Computed values

- K4ZnSb2 (R-3m), +2% biaxial strain in the (10-10) plane: DD-RSH-CAM computed energy gap 1.90 eV